When gaseous GaH2(NHMe) (name: dihydrido(methylamido)gallium) is calculated with G0W0@ωB97X-D3(BJ)//ωB97X-D3(BJ), the IE of occupied level 1, numbered from the top with degenerate levels merged is 9.1 eV.